{"formula": "α-BeI2", "sg": "Ibam", "case": "I vacancy", "xc": "r2SCAN+rVV10 with HSE06 band edges", "E_ZPL (hole capture, initial charge 0) [eV]": 2.41, "relaxation energy for hole capture in charge state 0 [eV]": 1.58, "avg. phonon energy (h⁺ capture at q = 0) [meV]": 40, "lower bound on the HR factor for hole capture at charge 0": 39.8, "classical hole capture barrier from the configuration coordinate diagram (initial charge 0) [eV]": 0.11, "vertical emission energy for radiative hole capture by the 0 state [eV]": 0.84}
{"formula": "w-AlN", "case": "Be–Ga complex (Be(Al)–Ga(Al))", "xc": "r²SCAN", "E_bind (Be(Al)^{0} + Ga(Al)^{0} -> (Be(Al)–Ga(Al))^{0}, isolated defects minus complex) [eV]": 0.02, "E_bind (Be(Al)^{1-} + Ga(Al)^{0} -> (Be(Al)–Ga(Al))^{1-}, isolated defects minus complex) [eV]": 0.04}